{"compound": "InGaAl2O6", "space_group": "R3, #146", "system": "+0.75% (0001) biaxial strain", "method": "SevenNet-0 (machine-learned potential)", "E_strained − E_unstrained [meV per atom]": 1.496, "direction-averaged in-plane stress σ_ip (positive for tension) [GPa]": 3.100}